Compound	Case	Theory	Remark	Result
gas-phase dissociative ionization e⁻ + SnEt4 → SnEt3 + C2H5⁺ + 2 e⁻	-	r²SCAN-D4//ωB97X-D3(BJ)	not checked against measurements	0 K thermochemical limit for the reaction 10.71 eV
amorphous In-Ga oxide (In:Ga = 3:1)	O atom (neighbours Ga at 1.82 Å (which has 4 O), In at 2.08 Å (5 O), In at 2.13 Å (5 O)), defect-free, quenched sample 3	HSE06 ΔSCF on r²SCAN geometries	not checked against measurements; a learned potential made the glass	O 1s core-level binding energy shift relative to the O average in the defect-free film 0.23 eV